Task: estimate the HSE06 on r²SCAN geometries result for substitutional V on the Si site at the Si-core 30° Shockley partial in SiC (silicon carbide) (F-43m) (Burgers vector 1/6⟨112⟩, line along ⟨110⟩, glide plane (111), core structure: glide set, with its core atoms paired along the line, one defect per 12.3 Å of line) (remark: the same calculation in r2SCAN missed its lab check in Si).
Answer: segregation energy to the dislocation with EF at VBM + 0.77 eV, sign chosen so that positive means attraction 0.40 eV and segregation energy to the dislocation with EF at VBM + 2.23 eV, sign chosen so that positive means attraction 0.79 eV

Task: estimate the HSE06 on r²SCAN geometries result for Te_Sb substitutional defect at a 30° Shockley partial with Al core in AlSb (aluminum antimonide) (F-43m) (Burgers vector 1/6⟨112⟩, line along ⟨110⟩, glide plane (111), core structure: glide set, with its core atoms paired along the line, one defect per 17.5 Å of line) (remark: the same calculation in r2SCAN missed its lab check in Si; includes the potential of a charged line, which depends on the cell).
Answer: segregation energy to the dislocation with EF at VBM + 0.28 eV, sign chosen so that positive means attraction 0.35 eV and segregation energy to the dislocation with EF at VBM + 1.35 eV, sign chosen so that positive means attraction 0.35 eV

Task: estimate the r²SCAN on PBEsol geometries result for gold replacing niobium at the pure screw (1/2)⟨111⟩ dislocation in Nb (niobium metal) (Im-3m) (Burgers vector 1/2⟨111⟩, line along ⟨111⟩, one defect per 8.5 Å of line) (remark: this method missed its lab check in other metals; only the best place tried, as it's hardly bound or is repelled).
Answer: Eb to the dislocation, positive if attractive -0.10 eV

Task: estimate the dielectric-dependent r²SCAN hybrid on r²SCAN geometries result for Al-site Be at a c-type TSD in AlN (aluminum nitride) (P63mc) (Burgers vector [0001], line along [0001], lowest core structure found, one defect per 10.0 Å of line) (remark: the same calculation in r2SCAN missed its lab check in Si).
Answer: Eb to the dislocation (q = -1, Eb > 0 attractive) 2.24 eV